Simulation summary

Q: What does HSE06//r2SCAN+rVV10 give for the removal of one surface atom as PCl3(g) on Cl/InP(110) with 12.2 Cl atoms nm⁻² adsorbed on the originally clean surface (1.47 nm² cell) (remark: not checked against measurements; a rebuilt layer, which a real surface needn't reach; an upper bound)?
A: The lowest removal energy found among the sites, with any ligands supplied by the surface is 1.39 eV.

Task: estimate the rev-vdW-DF2//r2SCAN+rVV10 result for the removal of one surface atom as SiF(g) on initially unpassivated, dimerized silicon (100) in the buckled p(2×2) structure, after adsorbing 1.7 fluorine atoms per nm² (1.18 nm² cell) (remark: not checked against measurements; an upper bound).
Answer: lowest removal energy found among the sites, with any ligands supplied by the surface 5.38 eV

Q: What does HSE06//r2SCAN+rVV10 give for the removal of one surface atom as InCl3(g) on hydroxylated bixbyite In2O3(111), with 3.4 bridging OH per nm², after replacing 3.4 OH per nm² by Cl (1.78 nm² cell) (remark: not checked against measurements; an upper bound)?
A: The lowest removal energy found among the sites, with any ligands supplied by the surface is 4.92 eV.

Q: What does r2SCAN+rVV10 give for the removal of one surface atom as AlF3(g) on initially bare a-Al₂O₃ with 5.4 HF adsorbed per nm² (1.11 nm² cell) (remark: not checked against measurements; a rebuilt layer, which a real surface needn't reach; an upper bound; one patch of a glass that a learned potential made; the slab may be too thin)?
A: The lowest removal energy found among the sites, with any ligands supplied by the surface is 5.78 eV.

Q: What does r2SCAN+rVV10 give for the removal of one surface atom as H2O(g) on rearranged bare monoclinic HfO₂(001) after adsorption of 2.8 HF/nm² (1.05 nm² cell) (remark: not checked against measurements; a rebuilt layer, which a real surface needn't reach; an upper bound)?
A: The lowest removal energy found among the sites, with any ligands supplied by the surface is 2.32 eV.

Task: estimate the HSE06//r2SCAN+rVV10 result for the removal of one surface atom as AlF3(g) on initially bare AlN(10-10), after replacing 6.5 N per nm² by 3 F each (0.93 nm² cell) (remark: not checked against measurements; a rebuilt layer, which a real surface needn't reach; an upper bound).
Answer: lowest removal energy found among the sites, with any ligands supplied by the surface 2.61 eV

Q: What does r2SCAN+rVV10 give for the removal of one surface atom as ZnBr2(g) on initially bare amorphous InGaZnO₄ surface after substitution of 2 Br for each of 3.4 O atoms per nm² (1.16 nm² cell) (remark: not checked against measurements; a rebuilt layer, which a real surface needn't reach; an upper bound; one patch of a glass that a learned potential made)?
A: The lowest removal energy found among the sites, with any ligands supplied by the surface is 2.74 eV.

Task: estimate the r2SCAN+rVV10 result for the removal of one surface atom as H2O(g) on initially pristine wurtzite ZnO(101̄0) with HCl adsorbed at 1.5 nm⁻² (1.34 nm² cell) (remark: not checked against measurements; an upper bound).
Answer: lowest removal energy found among the sites, with any ligands supplied by the surface 2.15 eV